Simulation summary

We ran r2SCAN meta-GGA on Zn2Sr3Ba3 (Immm, #71) and found that its mean distance from Ba to its 12 nearest neighbours is 4.115 Å.

We ran r2SCAN meta-GGA on BaSrAg2PAs (Imm2) and found that its mean distance from Ba to its 12 nearest neighbours is 3.405 Å.